Calculated properties

According to DD-PBE0 on HSE06 geometries, interstitial Ta in alpha-Al2O3 in R-3c (charge 0, spin 1/2, about C1 symmetry, nucleus: Ta with 6 O at 2.16 to 2.22 Å and 2 Al at 2.31 Å, part of the defect and with the most spin) (remark: transition-metal guests' couplings missed their lab check; much of the isotropic part may be the PAW potential's error; the PAW potential made test molecules' isotropic parts too large; the orbital term is left out, and may be large; the isotropic part lacks core polarization) has an isotropic ¹⁸¹Ta hyperfine coupling a of -411 MHz.